Calculated properties

[r2SCAN-L] MgSn2Bi2 intermetallic (Cmc21) (remark: doubtful: it includes the strain energy of another functional's geometry): energy of formation = 0.0 eV per atom